DFT results

1. C6Br6 (space group P21/c), +1.5% biaxial strain in the (100) plane: HSE06+D3 volume 23.4 Å³/atom
2. trigonal AuPtSb2 (space group #164): HSE06 hybrid DFT theoretical band gap 0.00 eV